Computed values

- (110)-oriented spinel cadmium chromium selenide surface (Fd-3m): DFT (r2SCAN) (remark: may be polar) surface formation energy 0.75 J/m^2
- (011)-oriented NbAg8P7N16 surface (C2): DFT (r2SCAN) (remark: may be polar) surface formation energy 1.42 J/m^2
- (010)-oriented ZnBa3O4 surface (Pmc21): DFT (r2SCAN) surface formation energy 0.52 J/m^2
- (211)-oriented CdNa2Se2 surface (Ibam): r2SCAN+rVV10 surface formation energy 0.43 J/m^2